DFT results

Calculations on a neutral As monovacancy (V_As) (site 4 of 4) in AlGaAs2 (Cm, #8) (36 atoms per supercell, pure elements as reference) with optB88-vdW (remark: doubtful: it includes the strain energy of another functional's geometry) yield a formation energy E_f of 3.11 eV.
Calculations on a neutral Pt monovacancy (V_Pt) (next to 2 S and 4 Se) in a sheet of Pt3SSe5 (27 atoms per supercell, pure elements as reference) with LDA yield a formation energy E_f of 3.05 eV.
With RPBE, we obtain for a neutral N monovacancy (V_N) in willemite-II silicon nitride (in the silicon-rich limit, using a cell of 28 atoms) (remark: doubtful: it includes the strain energy of another functional's geometry) a formation energy E_f of 3.41 eV.
With revPBE, we obtain for a neutral Zn-on-Mg antisite (site 1 of 2) in MgZn2O3 (P3m1) (36-atom cell, from the pure elements) (remark: doubtful: it includes the strain energy of another functional's geometry) a formation energy E_f of 2.23 eV.
Calculations on a neutral Lu monovacancy (V_Lu) in fluorite-type lutetium dihydride (in the lutetium-rich limit, using a cell of 24 atoms) with PBE yield a formation energy E_f of 3.15 eV.
With PET-MAD-S 1.6 (machine-learned potential), we obtain for a neutral C monovacancy (V_C) (site 1 of 3) in Ti8C5 (R-3m, #166) (in the titanium-rich limit, using a cell of 26 atoms) a formation energy E_f of 0.71 eV.
Calculations on a neutral Si monovacancy (V_Si) (site 2 of 4) in ZrTiSi4 (Amm2, #38) (30 atoms per supercell, pure elements as reference) with r2SCAN yield a formation energy E_f of 1.08 eV.
With PBE, we obtain for a neutral Ge vacancy in Ti2SiGe (Pmmm) (32-atom cell, from the pure elements) a formation energy E_f of 2.01 eV.
With PBEsol, we obtain for a neutral S monovacancy (V_S) (next to 1 Cd, 2 Mg and 1 Zn) in Cd2MgZnS3Te (Pm, #6) (32 atoms per supercell, pure elements as reference) a formation energy E_f of 3.33 eV.
With PET-OMat-S (machine-learned potential), we obtain for neutral S on the Mo site (S_Mo) (site 1 of 2) in TiMo2PtS8 (P3m1, #156) (36 atoms per supercell, pure elements as reference) (remark: doubtful: it includes the strain energy of another functional's geometry) a formation energy E_f of 6.27 eV.
Calculations on the neutral Li self-interstitial (Li_i) in LiSiNO (Pca21, #29) (32 atoms per supercell, pure elements as reference) with PBE yield a formation energy E_f of 2.72 eV.
Calculations on a neutral Mo monovacancy (V_Mo) (site 3 of 3) in Mo3ReS8 (Pmm2, #25) (24 atoms per supercell, pure elements as reference) with TPSS (remark: doubtful: it includes the strain energy of another functional's geometry) yield a formation energy E_f of 6.44 eV.
Calculations on a neutral Cd-on-Zn antisite (site 2 of 2) in CdZnS2 (P3m1) (32-atom cell, from the pure elements) with PW91 (remark: doubtful: it includes the strain energy of another functional's geometry) yield a formation energy E_f of 0.49 eV.
Calculations on neutral interstitial O (O_i) in cubic Laves phase HfFe2 (in the hafnium-rich limit, using a cell of 24 atoms) with r2SCAN (remark: doubtful: it includes the strain energy of another functional's geometry) yield a formation energy E_f of -1.70 eV.
With PBEsol, we obtain for neutral Sn on the Ge site (Sn_Ge) (site 5 of 6) in SnSi5Ge6 (Cm, #8) (36 atoms per supercell, pure elements as reference) a formation energy E_f of 0.29 eV.
Calculations on neutral Ga on the Al site (Ga_Al) (site 1 of 2) in GaAl3N4 (P-42m, #111) (-3% biaxial (001) strain, 32-atom supercell, elemental reference states) with PBEsol yield a formation energy E_f of 1.85 eV.
With r2SCAN, we obtain for a neutral O monovacancy (V_O) (next to 1 Ti) in tetragonal barium titanate (P4mm, #99) (30 atoms per supercell, pure elements as reference) (remark: doubtful: it includes the strain energy of another functional's geometry) a formation energy E_f of 5.63 eV.
Calculations on a neutral B interstitial in HfTiB2 (P21/m) (32-atom cell, from the pure elements) with PBEsol (remark: doubtful: it includes the strain energy of another functional's geometry) yield a formation energy E_f of 0.66 eV.
Calculations on neutral interstitial H (H_i) in InAlN2 (Pmn21, #31) (32 atoms per supercell, pure elements as reference) with PBE yield a formation energy E_f of 1.52 eV.
With r2SCAN, we obtain for a neutral Si monovacancy (V_Si) (site 3 of 3) in Sn2GeSi5 (Cm, #8) (32 atoms per supercell, pure elements as reference) a formation energy E_f of 2.12 eV.
With r2SCAN+D3(BJ)-ATM, we obtain for a neutral Ti vacancy (next to 6 Te) in Ti3Se4Te2 (P-3m1) (36-atom cell, from the pure elements) (remark: doubtful: it includes the strain energy of another functional's geometry) a formation energy E_f of 3.69 eV.
Calculations on a neutral H interstitial in MoTaS4 (P-6m2) (24-atom cell, from the pure elements) with PBE+D3(BJ) yield a formation energy E_f of 0.04 eV.
With PBEsol, we obtain for a neutral As monovacancy (V_As) (site 1 of 5) in In4GaAs5 (R3m, #160) (30 atoms per supercell, pure elements as reference) (remark: doubtful) a formation energy E_f of 2.29 eV.
With PBE, we obtain for the neutral Os self-interstitial (Os_i) in CsOs2O6 (I41/amd, #141) (36 atoms per supercell, pure elements as reference) (remark: doubtful: it includes the strain energy of another functional's geometry) a formation energy E_f of 4.26 eV.
With rev-vdW-DF2, we obtain for neutral W on the Te site (W_Te) in 2H-tungsten ditelluride (P63/mmc, #194) (+2.4% biaxial (0001) strain, 24-atom supercell, W-rich conditions) a formation energy E_f of 4.40 eV.
Calculations on the neutral Ge self-interstitial (Ge_i) in SiGe (P21/m, #11) (+2% biaxial strain in the (001) plane (cubic {110}), 64-atom supercell, Ge-rich conditions) with PET-OMat-S (machine-learned potential) yield a formation energy E_f of 3.31 eV.
Calculations on a neutral Nb monovacancy (V_Nb) in NbSe2 (niobium diselenide) (P63/mmc, #194) (in the niobium-rich limit, using a cell of 24 atoms) with PBE+D3(BJ) yield a formation energy E_f of 4.37 eV.
With PBE, we obtain for a neutral In monovacancy (V_In) in InLiO (P4/mmm, #123) (24 atoms per supercell, pure elements as reference) (remark: doubtful: it includes the strain energy of another functional's geometry) a formation energy E_f of 0.64 eV.
Calculations on a neutral As monovacancy (V_As) (site 2 of 6) in GaAl3B2As6 (Cm, #8) (36 atoms per supercell, pure elements as reference) with PBE+D4 (remark: doubtful: it includes the strain energy of another functional's geometry) yield a formation energy E_f of 3.01 eV.
With r2SCAN, we obtain for a neutral Hf monovacancy (V_Hf) in HfZrTi2N4 (Pmmm, #47) (32 atoms per supercell, pure elements as reference) a formation energy E_f of 3.45 eV.
With PBE, we obtain for a neutral O monovacancy (V_O) (5-fold site) in YAlO3 (yttrium orthoaluminate) (Imma, #74) (40 atoms per supercell, pure elements as reference) (remark: doubtful: it includes the strain energy of another functional's geometry) a formation energy E_f of 6.39 eV.
With PBE, we obtain for the neutral Sc self-interstitial (Sc_i) in SrSc2ZrO6 (Pmc21, #26) (40 atoms per supercell, pure elements as reference) (remark: doubtful: it includes the strain energy of another functional's geometry) a formation energy E_f of 6.31 eV.